Computed values

We ran r2SCAN with semicore states on an In atom (bonded to 6 O at 2.14 to 2.24 Å) in amorphous InGaZnO4 (cooled at 270 K/ps) (defect-free, quenched sample 3) (remark: such values missed their lab check, which had only other elements; a learned potential made the glass) and found that its QCC C_Q for In-115 is -103 MHz.